First-principles data

1. ScHf4Ti in C2: r2SCAN stiffness coefficient c11 170 GPa, stiffness coefficient c12 61.7 GPa, stiffness coefficient c13 62.9 GPa, stiffness coefficient c22 176 GPa, stiffness coefficient c23 59.6 GPa, stiffness coefficient c33 182 GPa
2. Ca2MgAl in Fm-3m: r2SCAN density of states at the Fermi level 0.48 per eV per atom
3. BaAg3Ga in Fmm2: r2SCAN average Bader charge of Ba 1.31 e, average Bader charge of Ag -0.42 e, average Bader charge of Ga -0.04 e
4. PtCu2Sn4 in R-3m: r2SCAN perceptual lightness L* 85, CIELAB a* -1, yellowness (b*) -3, CIELAB chroma C* 3
5. C20H12AgN3O3 in P-1: r2SCAN+rVV10 NN C–H separation 1.08 Å, minimum C–C interatomic distance 1.21 Å, NN O–N separation 1.25 Å, NN C–N separation 1.31 Å, NN Ag–N separation 2.19 Å
6. Sc2Zn3Ga2 in C2/m: r2SCAN wavelength of the reflectance dip 440 nm, reflectance R(λ_dip) 48 %
7. LaNiRu2Ga4 in R-3m: r2SCAN enthalpy of formation -0.45 eV atom⁻¹
8. Y6PdBi2 in P-62m: r2SCAN+rVV10 K_0 63 GPa